Calculated properties

SrCd₂H₆ in C2/m, monoclinic / PBEsol+D3(BJ) (remark: doubtful: it includes the strain energy of another functional's geometry) / formation energy: 0.03 eV per atom
gahnite (ZnAl₂O₄), +1.2% biaxial strain parallel to (111) / HSE06 / calculated energy gap: 5.69 eV